Calculated properties

With DFT (PBEsol), we obtain for CdZn3S3Se [Pm] a compression modulus of 70 GPa.
With r2SCAN meta-GGA, we obtain for CoNi2Cu3Sn2 [Pm] (+3% uniaxial strain along [100]) a calculated bandgap energy of 0.00 eV.
Calculations on MnS2 [Pnnm] with DFT-LDA (remark: not the ground state; doubtful: it includes the strain energy of another functional's geometry) yield a ΔHf of -0.86 eV per atom. In the lab, MnS2 (hauserite, Pa-3) shows a formation enthalpy of -223.8 kJ/mol (298.15 K).
Calculations on GeSi3O8 [P3] with RPBE yield a calculated Eg (direct) of 5.020 eV.